formula	symmetry	system	method	result
TiPdNi₄	F4̄3m, cubic	-1.2% [001] uniaxial strain	PET-OMat-S (machine-learned potential)	energy relative to the unstrained cell 1.193 meV/atom; uniaxial stress, positive in tension -2.606 GPa
BeHg₃S₄	P4̄3m, cubic	under 1 GPa pressure	HSE06	mean electron mass 0.15 electron masses